Simulation summary

transition-state theory on rev-vdW-DF2//r2SCAN+rVV10 run on pristine TiN(100), reaction Ru(EtCp)2 → C14H17Ru* + H* (by C-H scission, on the surface's metal atoms; Ru(EtCp)2 = bis(ethylcyclopentadienyl)ruthenium) at a full inhibitor layer of butylsilane (bound by SiH3(nBu) → SiC4H11* + ½ H2; 5.6 per nm²), in-plane cell area 1.78 nm², pressure of the gas 10 Pa (remark: not checked against measurements; a structure isn't fully relaxed; from a constrained structure, not a true saddle; the final products' energy is unknown; the inhibitors move aside, over an unknown barrier; with estimated vibrations) finished: log10 of the net rate per site in s⁻¹, ignoring competing reactions (150 °C) = -75.7, log10 of the net rate per site in s⁻¹, ignoring competing reactions (250 °C) = -61.4, log10 of the net rate per site in s⁻¹, ignoring competing reactions (350 °C) = -51.6
transition-state theory on r2SCAN+rVV10 run on clean Cu(111), reaction MoO2(acac)2 → C10H13MoO6* + H* (by C-H scission; MoO2(acac)2 = bis(acetylacetonato)dioxomolybdenum), in-plane cell area 1.48 nm², pressure of the gas 10 Pa (remark: this method missed its lab check on sticking probabilities; assumes that the H is carried off; from a constrained structure, not a true saddle; with estimated vibrations) finished: log10 of the net rate per site in s⁻¹, ignoring competing reactions (150 °C) = 2.2, log10 of the net rate per site in s⁻¹, ignoring competing reactions (250 °C) = 3.7, log10 of the net rate per site in s⁻¹, ignoring competing reactions (350 °C) = 4.0, log10 of the net rate per site in s⁻¹, ignoring competing reactions (450 °C) = 4.0
transition-state theory on r2SCAN+rVV10 run on a-SiO₂ slab with 4.1 surface OH per nm², reaction O-H* + Ir(acac)3 → O-Ir(acac)2* + Hacac (Ir(acac)3 = tris(acetylacetonato)iridium) at a full inhibitor layer of (dimethylamino)trimethylsilane (bound by SiMe3(NMe2) + H* → SiC3H9* + C2H7N; 2.8 per nm²), less one molecule per cell,, in-plane cell area 1.45 nm², pressure of the gas 10 Pa (remark: not checked against measurements; from a constrained structure, not a true saddle; one patch of a glass that a learned potential made; the slab has a lower form; the top may be a constrained point on the way into the layer; with estimated vibrations) finished: log10 of the net rate per site in s⁻¹, ignoring competing reactions (150 °C) = -14.7, log10 of the net rate per site in s⁻¹, ignoring competing reactions (250 °C) = -12.0, log10 of the net rate per site in s⁻¹, ignoring competing reactions (350 °C) = -10.6
transition-state theory on r2SCAN+rVV10 run on monoclinic HfO₂(1̄11) hydroxylated to 2.3 OH/nm² at terminal sites and 2.3 OH/nm² at bridging sites, reaction Hf(NMe2)4 → Hf(NMe2)3* + NMe2* (Hf(NMe2)4 = tetrakis(dimethylamido)hafnium) at a full inhibitor layer of aniline (bound by aniline + OH* → C6H6N* + H2O; 4.6 per nm²), less one molecule per cell,, in-plane cell area 1.31 nm², pressure of the gas 10 Pa (remark: not checked against measurements; from a constrained structure, not a true saddle; the final products' energy is unknown; with estimated vibrations) finished: log10 of the net rate per site in s⁻¹, ignoring competing reactions (150 °C) = -48.8, log10 of the net rate per site in s⁻¹, ignoring competing reactions (250 °C) = -41.1, log10 of the net rate per site in s⁻¹, ignoring competing reactions (350 °C) = -35.9
transition-state theory on r2SCAN+rVV10 run on clean Ru(0001), reaction Ru(acac)3 → C15H20O6Ru* + H* (by C-H scission; Ru(acac)3 = tris(acetylacetonato)ruthenium) at a full inhibitor layer of aniline (bound by aniline → C6H6N* + ½ H2; 1.9 per nm²), in-plane cell area 1.57 nm², pressure of the gas 10 Pa (remark: not checked against measurements; assumes that the H is carried off; from a constrained structure, not a true saddle; the top may be a constrained point on the way into the layer; with estimated vibrations) finished: log10 of the net rate per site in s⁻¹, ignoring competing reactions (150 °C) = 2.4, log10 of the net rate per site in s⁻¹, ignoring competing reactions (250 °C) = 1.3, log10 of the net rate per site in s⁻¹, ignoring competing reactions (350 °C) = 0.5
transition-state theory on optB88-vdW//r2SCAN+rVV10 run on clean W(110), reaction [C4H9S]* + TaCl5 → Cl* + [C4H9S]TaCl4 at a full inhibitor layer of butanethiol (bound by BuSH → C4H9S* + ½ H2; 6.1 per nm²), in-plane cell area 1.48 nm², pressure of the gas 10 Pa (remark: not checked against measurements; from a constrained structure, not a true saddle; the final products' energy is unknown; with estimated vibrations) finished: log10 of the net rate per site in s⁻¹, ignoring competing reactions (250 °C) = -32.4, log10 of the net rate per site in s⁻¹, ignoring competing reactions (400 °C) = -25.4, log10 of the net rate per site in s⁻¹, ignoring competing reactions (550 °C) = -20.9